We ran r²SCAN on an O atom (bonded to 2 Ga and 1 Zn; 1.94 Å from the defect) at an O vacancy (charge +2; the missing O was bonded to 1 In, 1 Ga and 2 Zn; nearest metals Ga at 2.0 Å, Zn at 2.1 Å, Zn at 2.6 Å, In at 2.7 Å and Zn at 3.2 Å) in amorphous multicomponent oxide with In, Ga and Zn cations in a mole ratio of 1:1:4 (remark: such values missed their lab check; a learned potential made the glass; includes a lasting rearrangement of the glass) and found that its NQCC C_Q for ¹⁷O is 6.38 MHz and its electric field gradient asymmetry parameter is 0.52. We ran r2SCAN+rVV10 with HSE06 band edges on interstitial Mn in α-GeTe (R3m) (in the growth that favours it most, with chemical potentials relative to the elements of -1.23 eV for Mn) (remark: a lower state may be missing; not checked against measurements) and found that its defect formation energy of the +2 charge state for EF at the valence band edge is 1.34 eV, its defect formation energy of the +1 charge state for EF at the valence band edge is 1.68 eV and its E_form (EF at midgap) is 2.04 eV. We ran rev-vdW-DF2 with HSE06 band edges on interstitial Ta in β-Si3N4 (P63/m) (with the pure elements as reservoirs) (remark: a lower state may be missing; not checked against measurements) and found that its E_form (EF at midgap) is 6.03 eV and its most stable charge state with the Fermi level at midgap is 1 e. We ran ωB97M-V//ωB97X-D3(BJ) on the reactant complex of the gas-phase reaction CoCp(CO) + Si(NH2)4 → CoH(NHSi(NH2)3)Cp(CO) (triplet; second reactant: a molecular model of an amino group; surface modeled: silicon nitride) (remark: not checked against measurements) and found that its 298 K enthalpy referenced to the isolated reactants is -61.3 kJ mol⁻¹. We ran r2SCAN+rVV10 on the etch step (*O)2Si(CH3)2 + HF(g) + H2O(g) → (*O)2SiF(CH3) + CH4(g) + H2O(g) (HF replacing CH3, with H2O as the proton's relay) on amorphous SiO₂ with a surface Si-CH₃ density of 4.1 nm⁻² (at the Si that starts bonded to O at 1.64, O at 1.65, C at 1.84 and C at 1.85 Å, whose 1.85 Å bond breaks, 1.45 nm² cell) (remark: one patch of a glass that a learned potential made; one site of one small amorphous model) and found that its zero-point contribution to the activation barrier measured from the adsorbed reactant is -0.05 eV, its ZPE(TS) − ZPE(separated reactants) is 0.12 eV and its zero-point contribution to the pre-reaction co-adsorption energy of the two molecules is 0.17 eV. We ran r2SCAN+rVV10 on a surface Rh atom (bonded to H and 9 Rh; 0.1 Å above the adsorbate-free surface's top heavy atom) beside intact adsorbed SiMe3(NHSiMe3) on pristine Rh(111) (coverage 1.01 per nm²) (remark: at best metastable, as a reacted form is lower) and found that its d(Rh–H) is 1.93 Å, its shortest Rh-Rh bond distance is 2.68 Å and its longest Rh–Rh bond is 2.71 Å. We ran r²SCAN on nickel at the Σ7 (21-30)[0001] symmetric tilt grain boundary in hcp ruthenium (most stable site, one solute atom per 0.61 nm²) and found that its distance between the nickel solute and its closest ruthenium neighbor is 2.35 Å, its Bader charge of the Ni solute is -0.02 e, its Hirshfeld magnetic moment of the nickel solute is 0.00 μ_B and its volume of the Voronoi polyhedron around the Ni solute is 13.3 Å3. We ran r²SCAN on an O atom (of a hydroxyl; neighbours Zn at 1.93 Å (which has 4 O), Zn at 2.05 Å (5 O), Zn at 2.06 Å (4 O); H at 0.984 Å; 0.98 Å from the defect) at interstitial H (charge +1; as a hydroxyl; nearest metals Zn at 2.3 Å, Zn at 2.6 Å, Zn at 2.6 Å, In at 2.7 Å and In at 2.8 Å) in amorphous In-Ga-Zn oxide (In:Ga:Zn = 1:1:2) (remark: not checked against measurements; a learned potential made the glass; without the cell's charged background, about 0.2 eV higher per unit of positive charge; with the core hole its sign may differ) and found that its initial-state O 1s binding energy relative to the average for oxygen in the defect-free film is 0.54 eV and its initial-state oxygen 1s core-electron binding energy minus that of the same atom without the defect is 0.98 eV.